Calculations on a free-standing (110) slab of polar orthorhombic (Pca21) Hf0.5Zr0.5O2 with 8 cation layers (c as the polar axis, Hf and Zr alternating plane by plane, 1 O removed from each face of the 37 Å² slab cell with 2 Cl added for each one) with r2SCAN+rVV10 (remark: the same calculation in HSE06 missed its lab check; the k-mesh can miss a band edge) yield an ionisation energy I from bulk Ev (mean of top and bottom faces) of 8.88 eV.

Calculations on a free-standing (010) slab of polar orthorhombic (Pca21) ZrO2 with 2 cation layers (c as the polar axis, uptake of 2 H2O per surface in a 27 Å² cell) with HSE06 on r2SCAN+rVV10 geometries (remark: this method missed its lab check; sensitive to the arrangement of H; the k-mesh can miss a band edge) yield an ionisation energy I from bulk Ev (mean of top and bottom faces) of 7.81 eV.

With r2SCAN+rVV10, we obtain for a free-standing (101) slab of tetragonal (P42/nmc) HfO2 with 5 cation layers (symmetry-constrained bare slab at +3% biaxial strain, indexed to a 3.6 × 3.6 × 5.2 Å cell) (remark: not checked against measurements; keeps its phase only while its symmetry is held; the k-mesh can miss a band edge) an ionisation energy I (mean of top and bottom faces) of 6.92 eV, a χ (mean of both faces) of 2.27 eV and a theoretical electronic band gap (counting any surface states) of 4.65 eV.